Ti6GaSi (P-6m2) by r²SCAN → lattice constant a 5.658 Å, lattice constant c 4.564 Å, density 5.054 g/cm³, mean distance to the nearest neighbour 2.757 Å
VMn₃Ag₃S₈ (R3̄m) by PBEsol → lattice constant a 6.762 Å, lattice constant c 19.24 Å, density 5.204 g/cm³, mean distance to the nearest neighbour 2.434 Å, shortest distance from V to its first shell of neighbours 2.376 Å, longest distance from V to its first shell of neighbours 2.376 Å
Mo₃Cr₃Si₂ (R3̄) by r²SCAN → lattice constant a 6.660 Å, lattice constant c 16.24 Å, density 7.987 g/cm³, mean distance to the nearest neighbour 2.364 Å, shortest distance from Cr to its first shell of neighbours 2.222 Å, longest distance from Cr to its first shell of neighbours 2.371 Å
Al₄Cu₂Co (C2/m), under biaxial strain of +1% in the (001) plane by r²SCAN → lattice constant a 8.420 Å, lattice constant b 2.802 Å, lattice constant c 7.913 Å, density 5.236 g/cm³, mean distance to the nearest neighbour 2.535 Å, shortest distance from Cu to its first shell of neighbours 2.584 Å